DFT results

[PET-OMat-S (machine-learned potential)] orthorhombic yttrium scandium aluminum nitride (YScAlN3) (No. 47) (remark: doubtful: the cell and its end members may not have kept one structure): formation energy referenced to the Pmmm phases of YSc2N3 and YAl2N3 = 14.09 meV atom⁻¹